[MS-PBEl] AlPtTh (space group P31m, trigonal), V(Pt) (q = 0) center (6-fold site), simulation box of 54 atoms: DOS near EF (about ±0.4 eV) = 0.579 states/eV per atom
[DFT-PBEsol] Ag4CuNi4 (space group C2/m, monoclinic): DOS near EF (about ±0.4 eV) = 1.032 states/eV per atom, spin polarisation of the electronic states near the Fermi level = -39.26 %, largest on-site spin moment = 0.451 Bohr magnetons, excess enthalpy over a mechanical mixture of C2/m Ag4Cu5 and C2/m Ag4Ni5 = 11.28 meV/atom
[DFT-HSE06] Sr2Bi2O2S3 (space group C2/m), (010) surface, 4.0 Å film: average nearest-neighbor distance = 2.275 Å, film thickness (nucleus to nucleus) = 2.629 Å, shortest interatomic contact = 2.062 Å
[DFT-PBEsol] AlCaGa2Mg, (100)-oriented slab, about 11 Å thick, with indium in place of the outermost aluminum: work function Φ = 4.01 eV
[DFT (LDA)] S2Se6SnTiZr2 (space group P1, triclinic) (remark: doubtful: it includes the strain energy of another functional's geometry): formation energy from the elements = -1.05 eV atom⁻¹
[DFT-r2SCAN] Ba3SrAs (space group R-3m), K substituting for Ba, 1 in 21: ΔE_sub = 0.79 eV
[DFT-r2SCAN] IrLa2Pd (space group Fm-3m, cubic): a = 7.236 Å, mass per unit volume = 10.11 g/cm^3, average nearest-neighbor distance = 3.133 Å, shortest interatomic contact = 3.133 Å
[DFT-r2SCAN] BaZn3Ga4 (space group P4/mmm), neutral Ba vacancy, 32-atom cell: average displacement of first-nearest-neighbor atoms away from the defect site = -0.053 Å, maximum host-atom displacement Δr_max = 0.138 Å